DFT results

Q: What does DFT (PBE) give for Ge2SiN4 in R3m (-1.5% biaxial strain parallel to (0001)) (remark: doubtful)?
A: The energy relative to the unstrained cell is 8.870 meV/atom.

Task: estimate the DFT (PBEsol) result for PbSn2SSe2 in P-3m1 (-1.2% biaxial strain parallel to (11-20)).
Answer: energy relative to the unstrained cell 2.748 meV/atom and mean in-plane stress, positive in tension -1.328 GPa

Q: What does PET-OMAD-S (machine-learned potential) give for Au2InSnSb2 in R3m (+1.5% uniaxial strain along [0001], other dimensions held)?
A: The energy relative to the unstrained cell is 1.578 meV/atom and the uniaxial stress, positive in tension is 0.943 GPa.

Q: What does GFN1-xTB (tight binding) give for SnGeBi4Te8 in C2/m (-1.5% biaxial strain parallel to (001)) (remark: doubtful: it relaxed to a cell whose proportions differ from the given one's by over 8%)?
A: The energy relative to the unstrained cell is 1.701 meV/atom and the mean in-plane stress, positive in tension is -0.725 GPa.

Task: estimate the DFT (PBE) result for a two-dimensional (2D) nanosheet of Hf4S3Te3Se2 (under an in-plane biaxial strain of -2%).
Answer: energy relative to the unstrained cell 7.274 meV/atom and mean in-plane stress, positive in tension -1.347 N/m

Task: estimate the PW91 result for wurtzite SiGe in P63mc (-1% uniaxial strain along [1-100]).
Answer: energy relative to the unstrained cell 1.014 meV/atom and uniaxial stress, positive in tension -1.466 GPa

Task: estimate the r2SCAN+D3(BJ) result for In5Ga3Se8 in P3m1 (+1.2% shear strain between [0001] and [1-100]).
Answer: energy relative to the unstrained cell 0.107 meV/atom and shear stress 0.109 GPa

Task: estimate the rigid-ion Morse (force field) result for NiCoO2 (nickel cobalt oxide) in R-3m (+1.5% biaxial strain parallel to (0001)).
Answer: energy relative to the unstrained cell 2.679 meV/atom and mean in-plane stress, positive in tension 2.091 GPa

Task: estimate the AM05 result for antifluorite Li2S in Fm-3m (+2% biaxial strain in the (001) plane).
Answer: energy relative to the unstrained cell 3.475 meV/atom and mean in-plane stress, positive in tension 1.766 GPa

Task: estimate the PET-OMat-S (machine-learned potential) result for VO2(B) in C2/m (+0.8% biaxial strain in the (001) plane).
Answer: energy relative to the unstrained cell 1.368 meV/atom and mean in-plane stress, positive in tension 2.150 GPa

Task: estimate the MACE-MPA-0 (machine-learned potential) result for tetragonal WSi2 (+1% biaxial strain parallel to (001)).
Answer: energy relative to the unstrained cell 5.546 meV/atom and mean in-plane stress, positive in tension 6.466 GPa

Task: estimate the SevenNet-0 (machine-learned potential) result for Ir3Ni3Cd8 intermetallic in C2/m (+2.4% (010) biaxial strain, out-of-plane dimension fixed).
Answer: energy relative to the unstrained cell 11.67 meV/atom and mean in-plane stress, positive in tension 4.080 GPa

Q: What does r2SCAN meta-GGA give for ordered Cs0.5K0.5Br in P-3m1 (-0.75% biaxial strain parallel to (0001))?
A: The energy relative to the unstrained cell is 0.403 meV/atom and the mean in-plane stress, positive in tension is -0.164 GPa.

Task: estimate the PET-OMAD-S (machine-learned potential) result for Ti5Nb in Pmm2 (-1% biaxial strain in the (001) plane).
Answer: energy relative to the unstrained cell 2.204 meV/atom and mean in-plane stress, positive in tension -2.180 GPa

Task: estimate the PET-OMat-S (machine-learned potential) result for VW2N3 (vanadium tungsten nitride) in R32 (-2.4% biaxial strain parallel to (0001)).
Answer: energy relative to the unstrained cell 26.26 meV/atom and mean in-plane stress, positive in tension -18.56 GPa

Q: What does DFT (PBE) give for a two-dimensional (2D) nanosheet of WS2 (tungsten sulfide) (under an in-plane biaxial strain of -0.75%)?
A: The energy relative to the unstrained cell is 1.882 meV/atom and the mean in-plane stress, positive in tension is -1.400 N/m.